Formula; System; Method; Remark; Result
elementary step HCOOH* + * → COOH* + H* on Ir(111); -; rev-vdW-DF2; not checked against measurements; surface reaction energy ΔE, each adsorbate in its own cell -0.70 eV
Si(100)-(2×1), with one Cl on each dimer atom; "etch step (*Ge)2(*GeCl)SiCl → the surface without it + SiCl2(g) (SiCl2 leaving, with its neighbour's Cl; Ge in place of three of the site's Si neighbours), 1.18 nm² cell"; RPBE//r2SCAN+rVV10; "not checked against measurements; for the first to leave a perfect terrace"; reaction energy with the adsorbed products as the final state 3.02 eV
dissociation of SiH3OCH(CH2N(CH3)2)(CH3)* into SiH2OCH(CH2N(CH3)2)(CH3)* and H* on Ni-terminated δ-Ni2Si(100) (cell axes b < a < c); -; RPBE//rev-vdW-DF2; not checked against measurements; surface reaction energy ΔE, each adsorbate in its own cell -0.01 eV
bare W(110); "reaction [C2H6N]* + AlMe2(OiPr) → Me* + [C2H6N]AlMe(OiPr) (AlMe2(OiPr) = isopropoxodimethylaluminium) at a full inhibitor layer of bis(dimethylamino)dimethylsilane (bound by SiMe2(NMe2)2 → SiC4H12N* + C2H6N*; 1.3 per nm²), 1.48 nm² cell"; rev-vdW-DF2//r2SCAN+rVV10; "not checked against measurements; the separated products may be too high"; ΔE_rxn (separated reactants → separated products) 0.75 eV
elementary step BF3* + * → BF2* + F* on Mo(321); -; optB88-vdW//rev-vdW-DF2; not checked against measurements; surface reaction energy ΔE, each adsorbate in its own cell -0.56 eV
methylated amorphous SiO2 as a model for SiOCH, with 2.8 Si–CH3 nm⁻² and 1.4 OH nm⁻²; reaction O-H* + AlHMe2 → O-AlHMe* + CH4 (AlHMe2 = hydridodimethylaluminium), surface cell area 1.45 nm²; optB88-vdW//r2SCAN+rVV10; "not checked against measurements; one patch of a glass that a learned potential made; the slab may have a lower form"; "reaction energy to the adsorbed products, relative to the separated reactants -2.37 eV; ΔE_rxn (separated reactants → separated products) -2.15 eV; energy of desorption of the volatile product 0.22 eV"
OH-terminated amorphous Al2O3 (7.2 OH nm⁻²); "reaction O-H* + MoCl5 → O-MoCl4* + HCl at a full inhibitor layer of butylsilane (bound by SiH3(nBu) + H* → SiC4H11* + H2; 2.7 per nm²), surface cell area 1.11 nm²"; rev-vdW-DF2//r2SCAN+rVV10; "not checked against measurements; one patch of a glass that a learned potential made; the separated products may be too high; the slab has a lower form"; ΔE_rxn (separated reactants → separated products) -0.20 eV
elementary step Si2* → 2Si* on the Ru(10-15) surface; -; rev-vdW-DF2; "not checked against measurements; an adsorbate's atoms are at most weakly bonded to each other"; surface reaction energy ΔE, each adsorbate in its own cell -0.26 eV
surface reaction CH3C(N)CH2O* + O* ⟶ CH3C(N)CHO* + OH* on the Cu(111) slab; -; r2SCAN+rVV10//rev-vdW-DF2; not checked against measurements; surface reaction energy ΔE, each adsorbate in its own cell -0.31 eV
decomposition of adsorbed BH2N(C(CH3)(NCH3))(CH3) to adsorbed BHN(C(CH3)(NCH3))(CH3) and adsorbed H over Rh(111); -; rev-vdW-DF2; not checked against measurements; surface reaction energy ΔE, each adsorbate in its own cell -0.22 eV
Co(PF2)(PF3)(ads) → Co(PF2)(ads) + PF3(ads) on mixed-terminated (Al/Co) CoAl(110); -; optB88-vdW//rev-vdW-DF2; this method puts whole depositions too far uphill; surface reaction energy ΔE, each adsorbate in its own cell -0.04 eV
the reaction SiBr3I* → SiBr2I* + Br* on Si-terminated tetragonal WSi2(112); -; RPBE//rev-vdW-DF2; "not checked against measurements; an adsorbate has partly split"; surface reaction energy ΔE, each adsorbate in its own cell -1.47 eV
the reaction CH2CH* → CH2C* + H* on Al/Rh-terminated RhAl(110); -; rev-vdW-DF2; not checked against measurements; surface reaction energy ΔE, each adsorbate in its own cell 0.13 eV
OSiO* dissociation to SiO* + O* on the NiSi(111) surface exposing both Ni and Si; -; rev-vdW-DF2; not checked against measurements; surface reaction energy ΔE, each adsorbate in its own cell -0.22 eV
decomposition of SiH2I* into SiH2* and I* over the Mo/Si-terminated (110) facet of MoSi2 in its tetragonal phase; -; optB88-vdW//rev-vdW-DF2; not checked against measurements; surface reaction energy ΔE, each adsorbate in its own cell -0.35 eV
pristine Pt(111); "reaction Ru(tmm)(CO)3 → Ru(tmm)(CO)2* + CO* (Ru(tmm)(CO)3 = tricarbonyl(trimethylenemethane)ruthenium) at a full inhibitor layer of ethanol (bound by EtOH → C2H5O* + ½ H2; 4.2 per nm²), less one molecule per cell,, surface cell area 1.67 nm²"; rev-vdW-DF2//r2SCAN+rVV10; not checked against measurements; reaction energy to the adsorbed products, relative to the separated reactants -0.09 eV
reaction Ta(N(CH3)2)4(NH)* → Ta(N(CH3)2)3(NH)* + N(CH3)2* on N-terminated ε-TaN(10-11); -; RPBE//rev-vdW-DF2; this method puts whole depositions too far uphill; surface reaction energy ΔE, each adsorbate in its own cell -2.54 eV
AlHBr2* → AlBr2* + H* on the Al-terminated Al3Ti(110) surface; -; r2SCAN+rVV10//rev-vdW-DF2; this method puts whole depositions too far uphill; surface reaction energy ΔE, each adsorbate in its own cell 0.04 eV
CH3C(O)NC(a) → CH3(a) + CNCO(a) on the cobalt (0001) surface; -; optB88-vdW//rev-vdW-DF2; not checked against measurements; surface reaction energy ΔE, each adsorbate in its own cell 0.75 eV
surface reaction MoO2(NH)Br2(ads) → MoO2(HBr)NBr(ads) on Mo/N-terminated β-Mo2N(001); -; RPBE//rev-vdW-DF2; this method puts whole depositions too far uphill; surface reaction energy ΔE, each adsorbate in its own cell 1.31 eV
amorphous MoO3 with 4.1 OH/nm² (model of the native oxide on Mo); "reaction [C6H6N]* + Hf(NMe2)4 → NMe2* + [C6H6N]Hf(NMe2)3 (Hf(NMe2)4 = tetrakis(dimethylamido)hafnium) at a full inhibitor layer of aniline (bound by aniline + OH* → C6H6N* + H2O; 2.7 per nm²), surface cell area 1.46 nm²"; r2SCAN+rVV10; "not checked against measurements; one patch of a glass that a learned potential made"; ΔE_rxn (separated reactants → separated products) 0.34 eV
CH3N(CH2)CH2(ads) → CH3NCH2(ads) + CH2(ads) on mixed-terminated (Al/Sc) Al3Sc(111); -; optB88-vdW//rev-vdW-DF2; not checked against measurements; surface reaction energy ΔE, each adsorbate in its own cell -0.93 eV
the reaction AlH(Me-amd)* → AlH* + Me-amd* on Al/Ni-terminated NiAl(110); Me-amd: N,N'-dimethylacetamidinate; RPBE//rev-vdW-DF2; this method puts whole depositions too far uphill; surface reaction energy ΔE, each adsorbate in its own cell 1.10 eV
the reaction SiClCH2CHCH2* → SiCH2CHCH2* + Cl* on Si-terminated PtSi(011) (axes b < a < c); -; optB88-vdW//rev-vdW-DF2; not checked against measurements; surface reaction energy ΔE, each adsorbate in its own cell -0.11 eV
the reaction cyclo[CCH2CHCHCHCHCHCH]* → CH2CCHCHCHCHCHCH* on Al-terminated θ-CuAl2(001); -; RPBE//rev-vdW-DF2; not checked against measurements; surface reaction energy ΔE, each adsorbate in its own cell -0.64 eV
Y2O3(111) (bixbyite, fluorinated, 3.1 bridging F/nm²); etch step HBr(g) → Br (on 3 Y) + H (on 1 O) (HBr splitting its H-Br bond, starting over Y and O), cell area 1.94 nm²; r2SCAN+rVV10; not checked against measurements; E_rxn (product minus isolated reactants) -2.86 eV
splitting of SiFN(CH3)2* into N(CH3)2* and SiF* on the CoSi2(111) surface with silicon as the outermost layer; -; r2SCAN+rVV10//rev-vdW-DF2; not checked against measurements; surface reaction energy ΔE, each adsorbate in its own cell -0.18 eV
C2H6(ads) → 2 CH3(ads) on NiSi2(111) with Si termination; -; optB88-vdW//rev-vdW-DF2; not checked against measurements; surface reaction energy ΔE, each adsorbate in its own cell -1.00 eV
reaction Mo((CH3)3CN)(N(CH3)2)* → Mo(N(CH3)2)* + (CH3)3CN* on Si-terminated Mo5Si3(110); -; optB88-vdW//rev-vdW-DF2; "this method puts whole depositions too far uphill; a ligand is bound by another atom than usual"; surface reaction energy ΔE, each adsorbate in its own cell -0.06 eV
the reaction CH3O* → CH3* + O* on Al/Ir-terminated IrAl(110); -; optB88-vdW//rev-vdW-DF2; not checked against measurements; surface reaction energy ΔE, each adsorbate in its own cell -0.31 eV
4H-SiC(0001) with single-bilayer steps and hydrogen passivation everywhere but the reaction site; "reaction SiH2Cl* + H* → SiH2* + HCl(g) (elimination from an adsorbed fragment; the group's Cl leaves with the other site's H) at an atom of a step's edge and the lower terrace's nearest (C-SiH2Cl and Si-H), 2.62 nm² supercell"; ωB97M-V//r2SCAN+rVV10; "not checked against measurements; the reference surface relaxed to a lower form"; "ΔE_rxn (separated products) 1.69 eV; ΔE(ads. products), pre-desorption reaction energy 1.53 eV; energy required to desorb the gaseous product 0.16 eV"
elementary step TiBr4* + AlH2* → AlH2Br* + TiBr3* on the Al-terminated (110) surface of γ-TiAl; -; r2SCAN+rVV10//rev-vdW-DF2; "this method puts whole depositions too far uphill; a bond is so stretched that an adsorbate may be little more than its pieces; the energy of spin polarization is rev-vdW-DF2's; the slab's lower magnetic state isn't used"; surface reaction energy ΔE, each adsorbate in its own cell -0.14 eV